DFT results

- OAc⁻ formation from Rh(OAc)<sub>3</sub> by gas-phase DEA with loss of neutral Rh(OAc)<sub>2</sub>: r²SCAN-D4//ωB97X-D3(BJ) (remark: not checked against measurements) thermodynamic threshold energy at 0 K 0.19 eV
- Li–H bond scission on electron attachment to gas-phase LiH giving Li⁻ and neutral H: r²SCAN-D4//ωB97X-D3(BJ) (remark: not checked against measurements) thermodynamic threshold energy at 0 K 1.84 eV
- gas-phase dissociative ionization e⁻ + HfCpCl → HfCp + Cl⁺ + 2 e⁻: CCSD(T)//ωB97X-D3(BJ) (remark: not checked against measurements; a ground state's spin is unsure; spin-contaminated) thermodynamic threshold energy at 0 K 18.22 eV
- the gas-phase ion-pair formation e⁻ + CF3SO3H → CF2SO2OH⁺ + F⁻ + e⁻, parent molecule: trifluoromethanesulfonic acid: r²SCAN-D4//ωB97X-D3(BJ) (remark: not checked against measurements) thermodynamic threshold energy at 0 K 10.81 eV
- the gas-phase dissociative ionization e⁻ + TaO2H → Ta(O)H⁺ + O + 2 e⁻: r²SCAN-D4//ωB97X-D3(BJ) (remark: not checked against measurements; a ground state's spin is unsure) thermodynamic threshold energy at 0 K 15.14 eV
- OH⁻ formation from MoCl<sub>2</sub>(OH) by gas-phase DEA with loss of neutral MoCl<sub>2</sub>: CCSD(T)//ωB97X-D3(BJ) (remark: not checked against measurements) thermodynamic threshold energy at 0 K 2.52 eV
- the gas-phase ion-pair formation e⁻ + BCl(AsH3) → BCl⁻ + AsH3⁺ + e⁻: B2GP-PLYP-D3(BJ)//ωB97X-D3(BJ) (remark: not checked against measurements; the neutral has a lower form) thermodynamic threshold energy at 0 K 9.76 eV
- OH⁻ formation from SiF<sub>2</sub>(OH) by gas-phase DEA with loss of neutral SiF<sub>2</sub>: r²SCAN-D4//ωB97X-D3(BJ) (remark: not checked against measurements) thermodynamic threshold energy at 0 K 2.02 eV
- the gas-phase ion-pair formation e⁻ + POBr2 → PBr2⁺ + O⁻ + e⁻: CCSD(T)//ωB97X-D3(BJ) (remark: not checked against measurements) thermodynamic threshold energy at 0 K 11.82 eV
- gas-phase dissociative electron attachment e⁻ + iBu → CH3CH(CH)CH3 + H⁻, parent molecule: isobutyl radical: CCSD(T)//ωB97X-D3(BJ) (remark: not checked against measurements) thermodynamic threshold energy at 0 K 3.87 eV
- SbO<sub>2</sub>⁺ + F + 2e⁻ channel in electron ionization of gaseous SbO<sub>2</sub>F: ωB97M-V//ωB97X-D3(BJ) (remark: not checked against measurements; unsure, as CCSD(T) disagrees; a ground state's spin is unsure) thermodynamic threshold energy at 0 K 13.60 eV
- gas-phase dissociative electron attachment e⁻ + BH2(NMe3) → BH(NMe3) + H⁻: CCSD(T)//ωB97X-D3(BJ) (remark: not checked against measurements; a ground state's spin is unsure) thermodynamic threshold energy at 0 K 3.34 eV
- CH<sub>2</sub>⁻ + OH channel of dissociative attachment to CH<sub>2</sub>OH in the gas phase, parent molecule: hydroxymethyl radical: r²SCAN-D4//ωB97X-D3(BJ) (remark: not checked against measurements) thermodynamic threshold energy at 0 K 3.85 eV
- the gas-phase dissociative ionization e⁻ + PBr2 → PBr⁺ + Br + 2 e⁻: CCSD(T)//ωB97X-D3(BJ) (remark: not checked against measurements) thermodynamic threshold energy at 0 K 11.54 eV
- GeHBr<sub>2</sub>⁺ + H + 2e⁻ channel in electron ionization of gaseous GeH<sub>2</sub>Br<sub>2</sub>: r²SCAN-D4//ωB97X-D3(BJ) (remark: not checked against measurements) thermodynamic threshold energy at 0 K 11.20 eV
- the gas-phase ion-pair formation e⁻ + IrCp(CO)2 → IrCp(CO)⁻ + CO⁺ + e⁻: r²SCAN-D4//ωB97X-D3(BJ) (remark: not checked against measurements) thermodynamic threshold energy at 0 K 15.35 eV
- gas-phase ion-pair formation e⁻ + In(CH2tBu)Cl2 → InCl2⁻ + CH2tBu⁺ (rearranged) + e⁻: r²SCAN-D4//ωB97X-D3(BJ) (remark: not checked against measurements) thermodynamic threshold energy at 0 K 5.65 eV
- gas-phase ion-pair formation e⁻ + GeMe(OMe) → GeMe⁺ + OCH3⁻ + e⁻: PBE0-D3(BJ)//ωB97X-D3(BJ) (remark: not checked against measurements) thermodynamic threshold energy at 0 K 9.32 eV
- gas-phase ion-pair formation e⁻ + HfCpH3 → HfCpH2⁺ + H⁻ + e⁻: B2GP-PLYP-D3(BJ)//ωB97X-D3(BJ) (remark: not checked against measurements) thermodynamic threshold energy at 0 K 9.12 eV
- dissociative attachment of a free electron to Si(CF<sub>3</sub>)Cl<sub>2</sub> (gas phase, products Si(CF<sub>3</sub>)Cl⁻ and Cl): B2GP-PLYP-D3(BJ)//ωB97X-D3(BJ) (remark: not checked against measurements) thermodynamic threshold energy at 0 K 1.48 eV
- B(OH)<sub>2</sub>⁺ + Cl + 2e⁻ channel in electron ionization of gaseous BCl(OH)<sub>2</sub>: B2GP-PLYP-D3(BJ)//ωB97X-D3(BJ) (remark: not checked against measurements) thermodynamic threshold energy at 0 K 11.88 eV
- the gas-phase dissociative electron attachment e⁻ + GeCl4(NH3) → GeCl4⁻ + NH3: PBE0-D3(BJ)//ωB97X-D3(BJ) (remark: not checked against measurements) thermodynamic threshold energy at 0 K -1.81 eV
- gas-phase dissociative electron attachment e⁻ + WO2(OMe) → WO(OMe) + O⁻: B2GP-PLYP-D3(BJ)//ωB97X-D3(BJ) (remark: not checked against measurements) thermodynamic threshold energy at 0 K 6.05 eV
- reaction SiF(NH<sub>2</sub>)<sub>3</sub>(g) + e⁻ → SiF(NH<sub>2</sub>)<sub>2</sub>⁺(g) + NH<sub>2</sub>⁻(g) + e⁻: r²SCAN-D4//ωB97X-D3(BJ) (remark: not checked against measurements) thermodynamic threshold energy at 0 K 10.50 eV
- the gas-phase dissociative ionization e⁻ + ZnMe(dmae) → Zn(dmae) + CH3⁺ + 2 e⁻, dmae: 2-dimethylaminoethoxo: ωB97M-V//ωB97X-D3(BJ) (remark: not checked against measurements) thermodynamic threshold energy at 0 K 12.97 eV
- gas-phase dissociative electron attachment e⁻ + Ir(EtCp) → Ir + EtCp⁻: B2GP-PLYP-D3(BJ)//ωB97X-D3(BJ) (remark: not checked against measurements; includes a large, rough spin-orbit shift) thermodynamic threshold energy at 0 K 1.42 eV
- gas-phase ion-pair formation e⁻ + TiCp(OMe) → Ti(OMe)⁺ + Cp⁻ + e⁻: PBE0-D3(BJ)//ωB97X-D3(BJ) (remark: not checked against measurements) thermodynamic threshold energy at 0 K 8.87 eV
- dissociative electron ionisation of an isolated SiHClBr<sub>2</sub> molecule giving neutral SiClBr<sub>2</sub>, H⁺ and 2 outgoing electrons: CCSD(T)//ωB97X-D3(BJ) (remark: not checked against measurements) thermodynamic threshold energy at 0 K 17.42 eV
- dissociative electron ionisation of an isolated CoH(CO)<sub>4</sub> molecule giving neutral Co(CO)<sub>4</sub>, H⁺ and 2 outgoing electrons: ωB97M-V//ωB97X-D3(BJ) (remark: not checked against measurements; the double hybrid and the other functionals disagree) thermodynamic threshold energy at 0 K 15.95 eV
- MoF<sub>2</sub>Cl<sub>2</sub>⁺ + F + 2e⁻ channel in electron ionization of gaseous MoF<sub>3</sub>Cl<sub>2</sub>: ωB97M-V//ωB97X-D3(BJ) (remark: not checked against measurements) thermodynamic threshold energy at 0 K 12.78 eV
- NF<sub>2</sub>⁺ + NF<sub>2</sub>⁻ channel in electron-impact dissociation of gas-phase N<sub>2</sub>F<sub>4</sub>, parent molecule: tetrafluorohydrazine: ωB97M-V//ωB97X-D3(BJ) (remark: not checked against measurements) thermodynamic threshold energy at 0 K 11.26 eV
- the gas-phase dissociative electron attachment e⁻ + PhCF3 → Ph⁻ + CF3, parent molecule: trifluoromethylbenzene: PBE0-D3(BJ)//ωB97X-D3(BJ) (remark: not checked against measurements) thermodynamic threshold energy at 0 K 3.62 eV